{"compound": "1T-HfS2", "space_group": "P-3m1", "system": "interstitial Ag", "method": "DD-RSH-CAM", "distance between Ag and its nearest neighbor S in the +1 charge state [Å]": 2.64}
{"compound": "Ru(0001) without adsorbates", "system": "one impact of a neutral 25 eV Kr atom, incident along the normal, on a line that passes 0.77 Å from Ru at the top and 1.30 Å from Ru 2.0 Å below the top, slab at 0 K, at the moment of the greatest force on the projectile", "method": "RPBE on r²SCAN geometries", "remark": "not checked against measurements; one trajectory, not a mean", "system potential energy measured from that of the unperturbed target and the free projectile [eV]": 13.77}